Computed values

r²SCAN+rVV10 on rescaled rev-vdW-DF2 geometries predicts that outward hopping of atomic carbon at the Si-terminated C54-type TiSi2(111) surface (axes a < b < c, 1.5 C atoms/nm², from its most stable site up to 2.15 Å deep to that on the surface) (remark: not checked against measurements; the clean surface is partly reconstructed; a host atom moved far off its site) has an overall ΔE‡ (no ZPE correction) of 0.66 eV.